Simulation summary

Compound  Symmetry  observed  Method  Remark  ΔE_f [eV/atom]
Zr₃Ti₄As₄  Immm, No. 71  -  r2SCAN+D3(BJ)-ATM+SOC  -  -1.0
Pt₂Au  P-3m1, No. 164  -  SG4  -  0.0
Pt₈CoAuZn₆  Cmmm, No. 65  -  OFR2  doubtful: it includes the strain energy of another functional's geometry  -0.4
Y₅CuGa₄  P4/mmm, No. 123  -  r2SCAN+SOC  doubtful: it includes the strain energy of another functional's geometry  -0.6
Sr₂Sc₄S₅O₃  Amm2, No. 38  -  PBEsol  -  -2.5
BaIrPdIn₂  P4/nmm, No. 129  -  r2SCAN  -  -0.5
Sc₂In₄Te₅S₃  Pm, No. 6  -  GAM  doubtful: it includes the strain energy of another functional's geometry  -0.4
chalcopyrite copper indium telluride  -  formation enthalpy = -107.1 kJ/mol  optPBE-vdW  -  -0.3
Ag₅Sn  Cmmm, No. 65  -  MACE-MPA-0 (machine-learned potential)  -  0.0
Sr2MgZnBi4  I-4m2  -  LDA  -  -0.6
Bi₂Ge₃O₉  P6₃/m, No. 176  -  LDA  doubtful: it includes the strain energy of another functional's geometry  -1.8
NaBaAgSnSe4  I-4  -  PBEsol  -  -0.9